Simulation summary

With LDA, we obtain for a GaAl2NAs2(100) slab (Imm2, #44) (3.8 Å film) a computed E_g (direct) of 2.388 eV.

With PBE, we obtain for a rocksalt lead monoselenide(001) slab (9.2 Å film) a computed E_g (direct) of 0.834 eV. In the lab, bulk PbSe (rocksalt, Fm-3m) shows a smallest direct gap of 0.29 eV (300 K).